DFT results

InMgPd2 (P4/mmm, no. 123) | HSE12s (remark: doubtful: it includes the strain energy of another functional's geometry) | energy of mixing from Pd3In and Mg3In in the Pm-3m structure -416.2 meV/atom
Mg2PdIn (P4/mmm) | r²SCAN (remark: doubtful: the cell and its end members may not have kept one structure) | energy of mixing from Pd3In and Mg3In in the Pm-3m structure -176.7 meV/atom